DFT results

Task: estimate the r2SCAN+rVV10 result for cubic ZrO$_{2}$(111) with a SrTl(111) overlayer (remark: this method failed a lab check: work of separation).
Answer: work of separation W$_{sep}$ 0.76 J m-2